First-principles data

## α-cristobalite SiO2(101) with single silanols (one OH per surface Si) at 4.9 per nm², reaction O-Sn(NMe2)3* + OH → O-Sn(NMe2)2(OH)* + NMe2 (ligand's substitution by a radical; following O-H* + Sn(NMe2)4 → O-Sn(NMe2)3* + HNMe2; the grafted Sn is bonded to one O of the surface), lateral cell area of 1.63 nm²
r²SCAN+rVV10 results
remark: the saddle may be that of another motion
ΔZPE of the transition state relative to the separated reactants: 0.08 eV